Calculated properties

Ag2HfTeO6 in R3, #146 was studied in r²SCAN shifted to the HSE06 gap, where its refractive index at long wavelengths equals 2.03, its electronic permittivity equals 4.11, its refractive index at 589 nm equals 2.10, its birefringence at long wavelengths equals 0.033, its birefringence at 589 nm equals 0.040 and its onset of direct absorption at 1 per μm equals 2.87 eV.